DFT results

Formula, Space group, Functional, Average plasma frequency ωp [eV]
Cu3Al, Pmmn, "r²SCAN, from the Fermi surface", 8.05
SrRhBi, P21/c, "r²SCAN, from the Fermi surface", 1.93
Co3Ga2, P4/mmm, "r²SCAN, from the Fermi surface", 4.29
RuIr2, Immm, "r²SCAN, from the Fermi surface", 9.19